Calculated properties

| Crystal | System | Method | Remark | Stable charge with the Fermi level at the VBM of monoclinic HfO2 [e] | Stable charge with the Fermi level at the CBM of monoclinic HfO2 [e] |
|---|---|---|---|---|---|
| oxygen vacancy with an added fluorine atom near the interface of monoclinic HfO2(001) deposited on amorphous SiO2 | distance to interface 2 = 0.5 Å, in m-HfO2 | HISS | one site in one model; shallow levels aren't counted; includes a wider rearrangement of the stack | 1 | -2 |